Crystal; Space group; Theory; Result
triclinic WFe2Li4TeO12; P1, No. 1; r2SCAN+U shifted to the HSE06 gap; "calculated absorption onset relative to the band gap 0.15 eV; lowest photon energy with direct absorption coefficient α_dir ≥ 10 μm⁻¹ 1.92 eV; direct optical absorption coefficient α at λ = 589 nm 17 per μm; photovoltaic efficiency limit of a 0.5 μm film from direct optical transitions 27.7 %"
orthorhombic erbium ruthenium germanide (ErRuGe); Pnma, No. 62; r2SCAN; "imaginary part of the interband dielectric function at 3 eV 14; imaginary part of the interband dielectric function at 5 eV 9.3"